DD-RSH-CAM predicts that an iron dopant on a gallium site in ordered Ga0.75Al0.25P (P-43m, No. 215) (alloy with an ordered atomic arrangement) (remark: less sure for a partly filled d or f shell; this method missed its lab check) has a transition level above valence band (0/-1) of 0.94 eV and a transition level below conduction band (0/-1) of 1.43 eV.